First-principles data

r²SCAN predicts that Mn2Pt2SbTe (space group P-4m2) has a ρ of 10.12 g/cc, a formation energy ΔEcp relative to the most competing phases of 87 meV atom⁻¹, a cohesive energy of 4.32 eV atom⁻¹ and a Fermi-level density of states of 0.18 per eV per atom.